compound, space group, functional, result
Sc2Co3Al9, #63, r²SCAN, unscreened intraband plasma energy 2.94 eV; minimum unscreened ħω_p over polarizations 2.28 eV; lowest bulk plasmon energy 17.00 eV; fraction of incident sunlight absorbed by an opaque specimen 48 %; VLT (10 nm film) 19 %; width of the photon-energy range with hyperbolic dispersion 0.00 eV
Ti2Pt2In, P42/mnm, r²SCAN, interband imaginary permittivity ε″ at 0.5 eV 50; interband imaginary permittivity ε″ at 0.75 eV 54; interband imaginary permittivity ε″ at 1 eV 42; interband imaginary permittivity ε″ at 1.25 eV 39; interband imaginary permittivity ε″ at 1.5 eV 36; interband imaginary permittivity ε″ at 2 eV 26